Computed values

At the RPBE//r2SCAN+rVV10 level, hydroxyl-terminated monoclinic-phase ZrO2(001) carrying 7.5 bridging OH groups per nm², after 1.9 OH groups per nm² were each replaced by one Cl (surface unit cell of 1.07 nm²) shows a surface-modification-induced change in vacuum level relative to the electrostatic potential at the slab center of 0.64 eV.